Calculated properties

When a substitutional strontium impurity at the aluminum site in w-aluminium nitride (charge +2, spin 3/2, about Cs symmetry, nucleus: Sr with 5 N at 2.26 to 2.93 Å, part of the defect, 2.3 Å from the atom with the most spin) is calculated with PBEsol on HSE06 geometries (remark: the ground state is unsure; rough, as it's sensitive to the k-mesh; the isotropic part lacks core polarization), the ⁸⁷Sr Fermi contact constant a is -1.80 MHz and the axial hyperfine constant b(⁸⁷Sr) (with A∥ = a + 2b) is 1.60 MHz.
When a substitutional manganese impurity at the titanium site in antiferrodistortive strontium titanium trioxide (charge 0, spin 3/2, about C1 symmetry, nucleus: Sr with 12 O at 2.67 to 2.88 Å, 3.34 Å from the atom with the most spin, mean of 6 alike) is calculated with HSE06 (remark: some of the distortion may be the host's own; its structure isn't quite that of the measured centre; the isotropic part lacks core polarization), the ⁸⁷Sr Fermi contact constant a is -0.36 MHz and the axial hyperfine constant b(⁸⁷Sr) (with A∥ = a + 2b) is -0.09 MHz.
We ran r2SCAN on HSE06 geometries on the hydrogen-strontium pair (H_i–Sr_Hf) in hafnium zirconate [Pc, no. 7] (polar orthorhombic phase, Hf and Zr in alternate (001) planes, charge 0, spin 1/2, about C1 symmetry, nucleus: Sr with 8 O at 2.30 to 3.03 Å and 1 H at 2.81 Å, part of the defect, 2.32 Å from the atom with the most spin) (remark: this charge is never the stable one; the isotropic part lacks core polarization) and found that its ⁸⁷Sr Fermi contact constant a is -25.2 MHz and its axial hyperfine constant b(⁸⁷Sr) (with A∥ = a + 2b) is -7.27 MHz.
We ran r2SCAN on HSE06 geometries on a substitutional strontium impurity at the gallium site in beta-gallium sesquioxide (charge +2, spin 3/2, on the Ga site with 6 O at a mean 2.00 Å, about Cs symmetry, nucleus: Sr with 7 O at 2.33 to 2.76 Å, part of the defect, 2.38 Å from the atom with the most spin) (remark: a lower, rearranged state exists; a state with opposed spins is lower; the ground state is unsure; the isotropic part lacks core polarization) and found that its ⁸⁷Sr Fermi contact constant a is -3.63 MHz and its axial hyperfine constant b(⁸⁷Sr) (with A∥ = a + 2b) is -1.55 MHz.
We ran HSE06 on a substitutional strontium impurity at the zirconium site in m-zirconium(IV) oxide (charge -1, spin 1/2, about C1 symmetry, nucleus: Sr with 7 O at 2.29 to 2.49 Å, part of the defect, 2.38 Å from the atom with the most spin) (remark: this charge is never the stable one; the isotropic part lacks core polarization) and found that its ⁸⁷Sr Fermi contact constant a is -16.7 MHz and its axial hyperfine constant b(⁸⁷Sr) (with A∥ = a + 2b) is -5.26 MHz.
We ran PBEsol on HSE06 geometries on Sr on La's site next to interstitial H in hexagonal La2O3 [P-3m1] (charge -1, spin 1/2, about Cs symmetry, nucleus: Sr with 7 O at 2.44 to 2.87 Å and 1 H at 2.71 Å, part of the defect, 2.71 Å from the atom with the most spin) (remark: this charge is never the stable one; the isotropic part lacks core polarization) and found that its ⁸⁷Sr Fermi contact constant a is 2.48 MHz and its axial hyperfine constant b(⁸⁷Sr) (with A∥ = a + 2b) is -0.04 MHz.